DFT results

ordered inverse spinel SnZn2O4 (space group P4_122, No. 91), Mg_Sn defect by r2SCAN -> nearest-neighbor Mg-O distance (charge state 0) 2.00 angstrom, displacement of Mg from the lattice site in charge state 0 0.26 angstrom, nearest-neighbor Mg-O distance (charge state -1) 2.06 angstrom, displacement of Mg from the lattice site in charge state -1 0.04 angstrom, nearest-neighbor Mg-O distance (charge state -2) 2.03 angstrom, displacement of Mg from the lattice site in charge state -2 0.01 angstrom